Calculated properties

ordered Cd0.2Zn0.8Te (I-4m2)
functional: r2SCAN with spin-orbit coupling
r2SCAN Rashba fraction of the CBM spin texture: 0.00 %
valley splitting at the valence band maximum (r2SCAN): 0.000 meV